dimer-reconstructed Si(100)-(2×1) surface with each dimer atom capped by one H, etch step (*Ge)2(*GeH)SiH + F2(g) → (*Ge)(*GeH)SiHF + *GeF (F2 breaking the Si-Ge back bond; Ge in place of three of the site's Si neighbours), 1.18 nm² cell by HSE06-D3(BJ)//r2SCAN+rVV10 (remark: not checked against measurements) → energy of the product relative to the separated reactants -6.04 eV
vacant O site in low-density amorphous InGaZnO4 (mass density 4.75 g/cm³), 30 sampled sites that can trap electrons, Fermi level at the conduction band minimum by DD-PBE0 (remark: a learned potential made the glass; not checked against measurements) → percentage of sites whose stable charge state is 0 100 %
amorphous SiO_x (x = 1.75) in a supercell of composition Si40O70, reaction Si-Si + HF → Si-F + H-Si of one molecule with one Si-Si bond, at one 2.35 Å bond picked for a low product, with the attacked Si bonded to 3 O and 1 Si, and the leaving Si to 3 O and 1 Si at angles of 106°, 111° and 113° to the bond by transition-state theory on r2SCAN+rVV10 (remark: not checked against measurements; the glass is a bond-switching model; other bonds change too; no tunnelling or back reaction) → log10(A/s⁻¹) at 25 °C (ZPE term included in A) 13.6, intrinsic rate constant at 400 °C with the molecule in place at the bond (log10 of the value in s⁻¹) 0.2, reaction rate per bond at 400 °C in equilibrium with a gas reservoir at 1 bar (log10 of the value in s⁻¹) -2.8, log10(A/s⁻¹) at 400 °C (ZPE term included in A) 12.7, intrinsic rate constant at 900 °C with the molecule in place at the bond (log10 of the value in s⁻¹) 5.2, reaction rate per bond at 900 °C in equilibrium with a gas reservoir at 1 bar (log10 of the value in s⁻¹) 0.9
net reaction RuO4(gas) + 8 N2H4(gas) → Ru(solid) + 12 H2(gas) + 8 N2(gas) + 4 H2O(gas) by optB88-vdW//rev-vdW-DF2 (remark: this method missed its lab check, putting depositions too far uphill) → reaction energy from total electronic energies -8.78 eV, Gibbs reaction energy at 200 °C, all gases at 1 bar each -21.16 eV, Gibbs reaction energy at 300 °C, all gases at 1 bar each -23.09 eV, Gibbs reaction energy at 400 °C, all gases at 1 bar each -25.06 eV
amorphous SiO2 on amorphous InGaZnO4, O atom (bonded to 1 Si at 1.62 Å, 1 Zn at 2.18 Å and 1 In at 2.20 Å; 0.6 Å into the amorphous InGaZnO4 from the interface) in a stack by PBEsol ΔSCF on HSE06 geometries (remark: atoms' shifts narrowly missed their lab check; one small model of the interface) → O 1s core-electron binding energy shift (ΔCEBE), with the a-InGaZnO4 interior average set to zero 0.25 eV, O 1s binding-energy shift in the initial-state approximation, referenced to the mean line inside the amorphous InGaZnO4 layer -0.42 eV, electronic relaxation contribution to the O 1s BE shift from the average over interior oxygen atoms of the amorphous InGaZnO4 0.67 eV
the gas-phase reaction ZrCp(OtBu)3 → ZrCp(OtBu)2 + OtBu by a collision-limit estimate on PBE0-D3(BJ) (remark: not checked against measurements) → log10 of the upper-bound first-order rate constant (s⁻¹) in the high-pressure limit at 200 °C -28.0, log10 of the upper-bound first-order rate constant (s⁻¹) in the high-pressure limit at 300 °C -19.5, log10 of the upper-bound first-order rate constant (s⁻¹) in the high-pressure limit at 400 °C -13.6
OH-terminated amorphous Al2O3 (7.2 OH nm⁻²), reaction MoCl5 → MoCl4* + Cl* at a full inhibitor layer of phenol (bound by phenol + OH* → C6H5O* + H2O; 3.6 per nm²), less one molecule per cell,, 1.11 nm² cell by HSE06-D3(BJ)//r2SCAN+rVV10 (remark: not checked against measurements; from a constrained structure, not a true saddle; one patch of a glass that a learned potential made; the slab has a lower form) → saddle-point energy relative to the isolated reactants -0.14 eV, barrier height measured from the adsorbed state 1.36 eV, ΔE‡ shift of the TS level by the inhibitor (inhibited − uninhibited, best site on each) 1.83 eV
Al2Sc (Fd-3m), Sc substituting for Al and paired with an Al self-interstitial, lowest such form found by DFT (r2SCAN) → ΔV_rel, 96-site supercell 34.4 Å^3
SiMe3(NMe2) adsorbed on bare β-Si3N4(0001), coverage 0.67 per nm², intact by r2SCAN+rVV10 (remark: the surface is metastable, as it has a lower form; at best metastable, as a reacted form is lower in r2SCAN+rVV10) → E_def(surface) 0.63 eV, E(adsorbate in adsorbed geometry) − E(relaxed free adsorbate) 0.69 eV, interaction energy (E_int) of the distorted fragments, adsorbate and surface -3.76 eV, Ec^nl contribution to E_ads -0.55 eV
Ta2N (ditantalum nitride) (P-31m), O_i, another low site, O next to 4 Ta and 3 N, 1.64 Å from the nearest ideal Ta site by DFT (r2SCAN) (remark: rough, from a coarse k-mesh) → relaxation volume ΔV_rel 7.7 Å^3
gas-phase ion-pair formation e⁻ + Li(allyl) → Li⁺ + allyl⁻ + e⁻ by r2SCAN-D4//ωB97X-D3(BJ) (remark: not checked against measurements) → thermochemical onset at 0 K 7.02 eV
CHCHCHCHCCHC on Rh(111) by RPBE//rev-vdW-DF2 (remark: the same calculation in rev-vdW-DF2 missed its lab check) → E_f (vs. CH4(g), H2(g)) 9.04 eV
neutral Ar atom interacting with a neutral Hf atom in vacuum, lowest electronic state found, classical scattering by the repulsive part of the potential, by centre-of-mass energy by scalar-relativistic r2SCAN (remark: not checked against measurements) → cross section for momentum transfer at an energy of 100 eV 4.31 Å², cross section for momentum transfer at an energy of 300 eV 2.60 Å², cross section for momentum transfer at an energy of 1000 eV 1.37 Å², cross section for momentum transfer at an energy of 3000 eV 0.712 Å²
Hf (P63/mmc), slip by 1/3[1-100] on (0001) by DFT (r2SCAN) (remark: not checked against measurements; this method probably overstates the magnetism) → γ_usf with in-plane atomic positions held fixed and relaxation along the plane normal 515 mJ/m², position of the unstable stacking fault as a fraction of the slip vector (normal relaxation only) 0.67, theoretical shear strength from the maximum slope of the γ-surface slip path, with relaxation only perpendicular to the slip plane 6.79 GPa, GSFE at full slip (normal relaxation only) 346 mJ/m²
Ti2Ga3 (P4/m), r2SCAN structure by DFT-PBEsol → G/A (ballistic) across (001) 0.402 ×10¹⁵ S/m², G/A (ballistic) across (100) 0.504 ×10¹⁵ S/m², G/A (ballistic) across (110) 0.504 ×10¹⁵ S/m², G/A (ballistic) across (101) 0.454 ×10¹⁵ S/m², G/A (ballistic) across (111) 0.468 ×10¹⁵ S/m²
surface decomposition of Al(CH3)2ClI* to Al(CH3)2I* + Cl* on the Al termination of Al3Ti(110) by rev-vdW-DF2 (remark: a lower path, on which other bonds change too, may exist) → stretched Al-Cl bond length in the TS geometry (bond breaking) 3.20 angstrom, modulus of the imaginary harmonic frequency of the transition structure on a rigid slab 43 1/cm, net QTAIM charge on the adsorbate in the transition state -0.89 e, ΔE_ZPE‡ for the forward reaction -0.01 eV
HfO2/SiO2 on Si(001) (model 2), O atom (bonded to 1 Si at 1.62 Å and 3 Hf at 2.19 to 2.79 Å; 1.9 Å into the amorphous HfO2 from the SiO2/HfO2 interface nearest the channel's upper face) in a stack by PBEsol ΔSCF on HSE06 geometries (remark: atoms' shifts narrowly missed their lab check; one small model of the interface; a final state kept from drawing electrons into an empty level; includes this model's interface dipole) → O 1s binding energy minus its mean inside the amorphous SiO2 on the top side of the channel -0.74 eV, initial-state contribution to the O 1s core-level shift relative to the mean line position inside the amorphous SiO2 on the upper face of the channel 0.09 eV, final-state shift ΔE_final(O 1s) from the mean line inside the a-SiO2 on the upper channel surface -0.83 eV
the gas-phase reaction SnMe3(NHEt) → SnHMe3 + HN=CHMe by transition-state theory on ωB97M-V//PBE0-D3(BJ) (remark: not checked against measurements) → log10 of the high-pressure-limit rate constant in s⁻¹ at 200 °C -14.3, log10 of the high-pressure-limit rate constant in s⁻¹ at 300 °C -9.5, log10 of the high-pressure-limit rate constant in s⁻¹ at 400 °C -6.1
bcc Mo(110) / 29 O atoms per nm² / hcp Ru(0001) junction, listed from the bottom up, matched at 14:15 surface cells, strained by up to 1.4%, each crystal's close-packed rows turned from the last one's by 11° by DFT (r2SCAN) (remark: an idealized interface; a lower structure may exist) → net Bader charge of the O normalized to interface area -32.0 e/nm²
gaseous OsCl4, name: osmium tetrachloride by ωB97M-V//ωB97X-D3(BJ) → Os(5d) character of the attached electron's orbital at the anion's equilibrium geometry 81 %, Os(6s) character of the attached electron's orbital at the anion's equilibrium geometry 17 %, r_rms of the extra electron's orbital in the relaxed anion 1.3 angstrom
γ-TiAl(110) slab with one P-for-Al substitution 5.5 Å from its Al-terminated surface, indices of the four-atom cell by rev-vdW-DF2 (remark: this method missed its lab check on pure metals) → formation energy of substitutional P at the Al site relative to PH3(g) − 3/2 H2(g) and Al(s) -0.83 eV
rutile germania, Cr_i by DD-RSH-CAM (remark: a lower state may be missing; less sure for a partly filled d or f shell; the host's gap may be too wide; this method missed its lab check) → (3+/2+) level relative to the valence band maximum 4.53 eV, (3+/2+) level's depth below the conduction band minimum 0.70 eV
gaseous MnBr(CO)5, name: bromopentacarbonylmanganese by ωB97M-V//ωB97X-D3(BJ) (remark: not checked against measurements; the double hybrid and the other functionals disagree; a ground state's spin is unsure) → adiabatic ionization energy (AIE) 8.25 eV
gas-phase insertion Pt(CH3)2(cod) + SiF2 → Pt(SiF2CH3)(CH3)(cod), cod: 1,5-cyclooctadiene by PW6B95-D3(BJ)//ωB97X-D3(BJ) (remark: the same calculation in ωB97M-V missed its lab check on activation energies) → ΔH‡ (298 K, singlet path, vs. separated reactants) -35.5 kJ mol⁻¹